DFT results

La<sub>3</sub>YLu<sub>2</sub>Se<sub>3</sub>S<sub>3</sub> in Cm, No. 8
functional: HSE06
formation energy from the elements: -2.14 eV per atom

HfZrMoIr in P4mm, No. 99
functional: vdW-DF2
remark: doubtful: it includes the strain energy of another functional's geometry
formation energy from the elements: -0.53 eV per atom

Ag4CaAs2 in R-3m
functional: HSE06
formation energy from the elements: -0.36 eV per atom

SrMgSn<sub>2</sub>Al in I-4m2, No. 119
functional: r2SCAN+SOC
formation energy from the elements: -0.38 eV per atom

CaAg<sub>5</sub>Ga in I-4m2, No. 119
functional: r2SCAN
formation energy from the elements: -0.16 eV per atom

BaSrCu<sub>4</sub>O<sub>6</sub> in C2/m, No. 12
functional: r2SCAN
formation energy from the elements: -1.47 eV per atom

Zr2VC3 in P4/mmm
functional: PET-OMat-S (machine-learned potential)
formation energy from the elements: -0.62 eV per atom

Hf<sub>6</sub>Nb<sub>2</sub>CrIn<sub>3</sub> in Cmmm, No. 65
functional: r2SCAN
formation energy from the elements: -0.12 eV per atom

BaBiSbO6 in P312
functional: PBEsol
formation energy from the elements: -1.74 eV per atom

PdAg<sub>2</sub>F<sub>6</sub> in P-31m, No. 162
functional: r2SCAN
formation energy from the elements: -1.44 eV per atom

YPdSi2 in R-3m
functional: HSE06
remark: doubtful: it includes the strain energy of another functional's geometry
formation energy from the elements: -0.87 eV per atom

MgScAg<sub>2</sub> in Fm-3m, No. 225
functional: SevenNet-l3i5 (machine-learned potential)
formation energy from the elements: -0.29 eV per atom

tetragonal CsN3 in I4/mcm
functional: LDA
remark: doubtful: it includes the strain energy of another functional's geometry
formation energy from the elements: -0.39 eV per atom
observed: formation enthalpy = -0.0257 eV/atom

AlSbO<sub>4</sub> in P2<sub>1</sub>, No. 4
functional: PBEsol
formation energy from the elements: -1.86 eV per atom

ScPdCoGa in F-43m, No. 216
functional: SevenNet-0 (machine-learned potential)
remark: not the ground state
formation energy from the elements: -0.62 eV per atom

SrSnHgO<sub>2</sub>Cl<sub>2</sub> in Cm, No. 8
functional: MACE-MPA-0 (machine-learned potential)
formation energy from the elements: -1.65 eV per atom

CaZn4 in I4/mmm
functional: LAK
formation energy from the elements: -0.21 eV per atom

Ba<sub>2</sub>AuSb in Amm2, No. 38
functional: rVV10
remark: doubtful: it includes the strain energy of another functional's geometry
formation energy from the elements: -0.94 eV per atom

TiNi<sub>4</sub>Cu in F-43m, No. 216
functional: r2SCAN
formation energy from the elements: -0.23 eV per atom

CsAuAlF<sub>6</sub> in C2, No. 5
functional: PBEsol+D3
remark: doubtful: it includes the strain energy of another functional's geometry
formation energy from the elements: -2.40 eV per atom

TiAuNiAl in F-43m, No. 216
functional: r2SCAN
formation energy from the elements: -0.49 eV per atom

BeCd3STe3 in R3m
functional: PBEsol
formation energy from the elements: -0.37 eV per atom

stannite Ag<sub>2</sub>CdGeSe<sub>4</sub>
functional: PET-OMAD-S (machine-learned potential)
formation energy from the elements: -0.26 eV per atom

ScZrV<sub>2</sub>P<sub>2</sub> in I4mm, No. 107
functional: RPA@r2SCAN
formation energy from the elements: -1.16 eV per atom

NbPtZn in Cmcm, No. 63
functional: PBEsol
formation energy from the elements: -0.40 eV per atom

CdTa2O6 in C2/m
functional: RPA@r2SCAN
formation energy from the elements: -2.66 eV per atom

Pt<sub>5</sub>AlP in P4/mmm, No. 123
functional: rSCAN
remark: doubtful: it includes the strain energy of another functional's geometry
formation energy from the elements: -0.65 eV per atom

NbIr<sub>5</sub>Al<sub>4</sub> in P4/mmm, No. 123
functional: LDA
remark: doubtful: it includes the strain energy of another functional's geometry
formation energy from the elements: -0.87 eV per atom

Si<sub>3</sub>N<sub>2</sub>O<sub>3</sub> in Cmcm, No. 63
functional: r2SCAN
remark: doubtful: it relaxed to a cell whose proportions differ from the given one's by over 8%
formation energy from the elements: -1.92 eV per atom

Ba4As2HBr in R-3m
functional: PET-OMAD-S (machine-learned potential)
formation energy from the elements: -1.23 eV per atom

CoGaSn in F-43m, No. 216
functional: LDA
formation energy from the elements: -0.20 eV per atom

Cs<sub>2</sub>SI<sub>2</sub>Cl<sub>2</sub>Br<sub>2</sub> in Fmmm, No. 69
functional: PBEsol
formation energy from the elements: -1.04 eV per atom